DFT results

Formula; System; Theory; Remark; In 1s XPS binding energy shift (initial-state approximation) referenced to the mean of all In sites in the defect-free film [eV]; Initial-state In 1s core-level shift (CLS) from the same atom's binding energy in the pristine structure [eV]
a-InGaZnO4 model prepared by cooling at 270 K/ps; "In atom (bonded to 5 O; 3.98 Å from the defect) at interstitial H (charge -1; as a hydroxyl; nearest metals Zn at 2.5 Å, In at 2.5 Å, In at 2.7 Å, Zn at 2.7 Å and Zn at 2.8 Å)"; r2SCAN; "not checked against measurements; a learned potential made the glass; the structure isn't a minimum in HSE06; it may ionize in a larger cell; metals trap two of the electrons, and in HSE06 such forms are almost never as stable as charge +1; includes a lasting rearrangement of the glass; without the cell's charged background, about 0.2 eV higher per unit of positive charge; with the core hole its sign may differ"; -0.22; -0.30